Q: What does DFT-HSE06 give for MgLiCuSnS4 in I-4 (+3% biaxial strain in the (001) plane, other dimensions held) (remark: without LO-TO splitting)?
A: The highest Γ-point phonon frequency is 332 cm-1.

Q: What does MACE-MPA-0 (machine-learned potential) give for MgPdPtSn in Pmmm (remark: without LO-TO splitting)?
A: The highest Γ-point phonon frequency is 223 cm-1.